Within r2SCAN+rVV10 with HSE06 band edges, an α-W(110) contact on OsAl2(101), fit 3 (remark: this method failed a lab check: a barrier's change between two metals on one substrate) is found to have an n-type Schottky barrier height of 0.689 eV and a p-type Schottky barrier height of 0.346 eV.
Within r2SCAN with hybrid band edges, Ti0.9Ga0.1O1.95 on a 4H-SiC substrate (remark: a learned potential made the glass; this method failed a lab check: barrier for electrons) is found to have an electron barrier height of -0.329 eV.
Within r2SCAN+rVV10 with HSE06 band edges, a gold(111) contact on bismuth dioxide (100) (remark: this method failed a lab check: a barrier's change between two metals on one substrate) is found to have an n-type Schottky barrier height of 0.334 eV and a p-type Schottky barrier height of 1.97 eV.
Within r2SCAN+rVV10 with HSE06 band edges, a silver(111) contact on trigonal praseodymium(III) oxide (0001) (remark: this method failed a lab check: a barrier's change between two metals on one substrate; 4f levels left out) is found to have an n-type Schottky barrier height of 1.98 eV and a p-type Schottky barrier height of 3.22 eV.
ytterbium deposited on InAlAs2(110) was studied in r2SCAN with HSE06 band edges (remark: this method failed a lab check: a barrier's change between two contacts on one III–V crystal; this method failed a lab check: a barrier's change between two nitrides or other such compounds on Si or Ge), where its n-type Schottky barrier height equals 0.156 eV and its p-type Schottky barrier height equals 1.20 eV.
Pm-3m TbHg(110) on R-3m Sr3P2O8(01-12), fit 2 was studied in r2SCAN+rVV10 with HSE06 band edges (remark: this method failed a lab check: a barrier's change between two metals on one substrate; 4f levels left out), where its n-type Schottky barrier height equals 2.53 eV and its p-type Schottky barrier height equals 5.01 eV.
Within r2SCAN+rVV10 with HSE06 band edges, the cobalt disilicide (111)/MoSi2N4 monolayer contact (remark: this method failed a lab check: a barrier's change between two contacts, against spectra) is found to have an n-type Schottky barrier height of 1.27 eV and a p-type Schottky barrier height of 1.11 eV.
Within r2SCAN+rVV10 with HSE06 band edges, iridium(111) on top of baddeleyite-type hafnium oxide (−111) is found to have an n-type Schottky barrier height of 2.59 eV.
a cobalt disilicide (110) contact on TaRuSb(110) was studied in r2SCAN+rVV10 with HSE06 band edges (remark: this method failed a lab check: a barrier's change between two metals on one substrate), where its n-type Schottky barrier height equals 0.489 eV and its p-type Schottky barrier height equals 0.758 eV.
a dizirconium silicide (101) contact on aluminum nitride (10-10) was studied in r2SCAN+rVV10 with HSE06 band edges (remark: this method failed a lab check: a barrier's change between two metals on one substrate), where its n-type Schottky barrier height equals 2.50 eV and its p-type Schottky barrier height equals 3.14 eV.
Experimentally, Au on ZnTe has a Schottky barrier for holes of 0.65 eV. a gold(100) contact on zinc telluride (100), fit 2 was studied in r2SCAN+rVV10 with HSE06 band edges (remark: this method failed a lab check: a barrier's change between two metals on one substrate), where its n-type Schottky barrier height equals 1.44 eV and its p-type Schottky barrier height equals 0.596 eV.
tungsten digermanide deposited on Cd2SeTe(001) was studied in r2SCAN with HSE06 band edges (remark: this method failed a lab check: a barrier's change between two contacts on one III–V crystal; this method failed a lab check: a barrier's change between two nitrides or other such compounds on Si or Ge), where its n-type Schottky barrier height equals -0.112 eV and its p-type Schottky barrier height equals 1.21 eV.